Simulation summary

Formula	Case	Functional	Remark	Result
gaseous RhMeF2	name: difluoro(methyl)rhodium	CCSD(T)//ωB97X-D3(BJ)	not checked against measurements	vertical ionization potential 10.18 eV; adiabatic ionization energy 9.98 eV; vertical electron affinity 2.48 eV; electron affinity (adiabatic) 2.74 eV; VDE of the anion 3.00 eV
gaseous SiCl2(OMe)	name: dichloro(methoxo)silicon	PBE0-D3(BJ)//ωB97X-D3(BJ)	not checked against measurements	vertical ionization potential 8.67 eV; adiabatic ionization energy 7.35 eV; vertical electron affinity 1.31 eV; electron affinity (adiabatic) 2.43 eV; VDE of the anion 3.36 eV
gaseous Ga(CH2tBu)Cl2	name: dichloro(neopentyl)gallium	r2SCAN-D4//ωB97X-D3(BJ)	this method's mean absolute error is over its lab check's limit	vertical ionization potential 9.73 eV
gaseous TiFCl2	name: dichlorofluorotitanium	CCSD(T)//ωB97X-D3(BJ)	a large triples correction	vertical ionization potential 9.33 eV
gaseous Mg(OAc)	name: (acetato)magnesium	B2GP-PLYP-D3(BJ)//ωB97X-D3(BJ)	not checked against measurements	vertical ionization potential 6.91 eV; adiabatic ionization energy 6.77 eV; vertical electron affinity 0.70 eV; electron affinity (adiabatic) 0.85 eV; VDE of the anion 1.02 eV
gaseous GeMe3F	name: fluorotrimethylgermane	r2SCAN-D4//ωB97X-D3(BJ)	not checked against measurements	vertical ionization potential 10.16 eV; adiabatic ionization energy 9.36 eV
gaseous Si(NHtBu)2	name: bis(tert-butylamido)silicon	PBE0-D3(BJ)//ωB97X-D3(BJ)	not checked against measurements	vertical ionization potential 7.84 eV; adiabatic ionization energy 7.19 eV
gaseous CoH(CO)3	name: tricarbonylhydridocobalt	ωB97M-V//ωB97X-D3(BJ)	not checked against measurements; unsure, as CCSD(T) disagrees; the double hybrid and the other functionals disagree	vertical ionization potential 7.49 eV; adiabatic ionization energy 7.19 eV